Simulation summary

HSE06 on r2SCAN geometries gives a Zn atom (bonded to 4 O; 2.65 Å from the defect) at interstitial H (charge -1; as a hydroxyl; nearest metals Ga at 2.4 Å, Zn at 2.5 Å, Ga at 2.6 Å, Zn at 2.6 Å and Zn at 3.0 Å) in InGaZnO₄ (amorphous, low density, 5.24 g/cm³) (remark: such values missed their lab check; a learned potential made the glass; metals trap two of the electrons, and in HSE06 such forms are almost never as stable as charge +1; includes a lasting rearrangement of the glass) a ⁶⁷Zn quadrupole coupling constant (C_Q) of -25.2 MHz.